PBEsol gives HgCd3S2Se2 [P3m1] (on the lattice of HgZn3S2Se2) an average nearest-neighbor distance of 2.423 angstrom and a mean bond length between the Cd site and its 4 nearest neighbours of 2.448 angstrom.

PET-OMat-S (machine-learned potential) gives Nb₂ZrPdSi₄ [Pm] an atomic volume of 16.1 Å^3/atom.

PBE predicts that WReS₂Se₂ [P3m1] (remark: doubtful: it includes the strain energy of another functional's geometry) has a ΔE_f of -0.43 eV atom⁻¹.

PET-MAD-S 1.6 (machine-learned potential) predicts that AlInN2 [R-3m] has a ΔE_f of -0.57 eV atom⁻¹.

PBEsol gives KNaTaNbO₆ [Pmmm] an atomic volume of 12.5 Å^3/atom.

PBE predicts that ordered Sn₀.₀₆₂₅Si₀.₂₅Ge₀.₆₈₇₅ [Pm] (biaxially strained by +2% in the (010) plane, cell otherwise fixed) (remark: doubtful: the gap is so narrow that the bands may be crossed or inverted) has a computed minimum direct band gap of 0.074 eV.

PBE+U gives NiO [R-3m] (+3% uniaxial strain along [11-20]) a net magnetization of 0.00 Bohr magnetons per atom.

PBE gives kesterite Cu₂HgSnSe₄ (biaxial ε_∥ = +1%, (001) plane) a strain energy per atom of 0.789 meV/atom and a mean in-plane normal stress in the tension-positive convention of 0.527 GPa.